Calculations on the reaction O-[C5H13O2Si]* + Ru(EtCp)2 → O-Ru(EtCp)* + [C5H13O2Si]EtCp (Ru(EtCp)2 = bis(ethylcyclopentadienyl)ruthenium) at a full inhibitor layer of trimethoxy(propyl)silane (bound by Si(nPr)(OMe)3 + H* → SiC5H13O2* + CH4O; 2.8 per nm²) on a-SiO2 slab with 4.1 surface OH per nm² (1.45 nm² cell, gas at 10 Pa) with transition-state theory on ωB97M-V//r²SCAN+rVV10 (remark: not checked against measurements; from a constrained structure, not a true saddle; one patch of a glass that a learned potential made; the slab has a lower form; with estimated vibrations) yield a Arrhenius activation energy of the reaction from the adsorbed state (250 °C) of 5.75 eV, a log10 of the rate constant of the reaction from the adsorbed state in s⁻¹ (250 °C) of -44.3 and a log10 of the reaction probability per collision (250 °C) of -56.6.
Calculations on the reaction NH2* + PhCOOH → C7H5O2* + NH3 (PhCOOH = benzoic acid) on a-Si3N4 with 4.3 NH2/nm² and 4.3 NH/nm² (1.16 nm² cell, gas at 10 Pa) with transition-state theory on r²SCAN+rVV10 (remark: this method missed its lab check on sticking probabilities; its edge-sharing tetrahedra may be unusually reactive; one patch of a glass that a learned potential made; the slab has a lower form) yield a Arrhenius activation energy of the reaction from the adsorbed state (250 °C) of 0.96 eV, a log10 of the prefactor of the reaction from the adsorbed state in s⁻¹ (250 °C) of 12.8, a log10 of the rate constant of the reaction from the adsorbed state in s⁻¹ (250 °C) of 3.5, a log10 of the reverse rate constant in s⁻¹ (250 °C) of 3.9 and a log10 of the reaction probability per collision (250 °C) of -3.9.